[r2SCAN] tetragonal Ga6La (space group #125): density ρ = 6.50 g cm⁻³